Computed values

[r²SCAN+rVV10] TlCeTe2 (space group #166): nearest neighbours (Ce–Te) = 3.20 Å, nearest neighbours (Tl–Te) = 3.46 Å
[r2SCAN meta-GGA] MnNiCuIn (space group #216): nearest neighbours (Mn–Cu) = 2.64 Å, nearest neighbours (Mn–Ni) = 2.64 Å, nearest neighbours (Ni–In) = 2.64 Å
[r2SCAN meta-GGA] Cs2RbCdH5 (space group #140): nearest neighbours (Cd–H) = 1.83 Å, nearest neighbours (Cs–H) = 3.04 Å, nearest neighbours (Rb–H) = 3.14 Å
[r2SCAN meta-GGA] Cu6VWSe8 (space group #216): nearest neighbours (V–Se) = 2.39 Å, nearest neighbours (W–Se) = 2.39 Å, nearest neighbours (Cu–Se) = 2.41 Å
[r2SCAN meta-GGA] Sc2HfInC (space group P4/mmm): nearest neighbours (Hf–C) = 2.26 Å, nearest neighbours (Sc–C) = 2.26 Å, nearest neighbours (Sc–In) = 3.19 Å
[r²SCAN+rVV10] K2HAt (space group #62): nearest neighbours (K–H) = 2.63 Å, nearest neighbours (K–At) = 3.56 Å
[r2SCAN meta-GGA] LiRhSn4 (space group #140): nearest neighbours (Rh–Sn) = 2.81 Å, nearest neighbours (Li–Rh) = 2.85 Å
[r2SCAN meta-GGA] Ca2AgZn (space group #123): nearest neighbours (Ca–Ag) = 3.18 Å, nearest neighbours (Ca–Zn) = 3.18 Å
[r²SCAN+U] CeMoO4Br (space group #7): nearest neighbours (Mo–O) = 1.75 Å, nearest neighbours (Ce–O) = 2.44 Å, nearest neighbours (Ce–Br) = 3.13 Å
[r²SCAN+rVV10] RbKGa2Cl8 (space group #148): nearest neighbours (Ga–Cl) = 2.18 Å, nearest neighbours (K–Cl) = 3.14 Å, nearest neighbours (Rb–Cl) = 3.45 Å
[r2SCAN meta-GGA] Eu2Ta2O7 (space group #63): nearest neighbours (Ta–O) = 1.90 Å, nearest neighbours (Eu–O) = 2.47 Å
[r²SCAN+rVV10] C4H4CoN2O10V4 (space group #11): nearest neighbours (C–H) = 1.08 Å, nearest neighbours (C–N) = 1.33 Å, nearest neighbours (V–O) = 1.63 Å, nearest neighbours (Co–O) = 2.01 Å